First-principles data

- tetragonal Ga3P2Sb (I-4m2), +2.4% biaxial strain in the (001) plane: r²SCAN cell length a 4.110 Å, c-axis length 16.67 Å, crystal density 4.633 g/cm^3, nearest-neighbor distance averaged over all atoms 2.454 Å, shortest center-to-vertex distance in the Sb coordination polyhedron 2.602 Å, distance from Sb to its farthest first-shell neighbor 2.602 Å
- BaRhGe3 (I4mm): MS2 (remark: doubtful: it includes the strain energy of another functional's geometry) formation enthalpy -0.6 eV per atom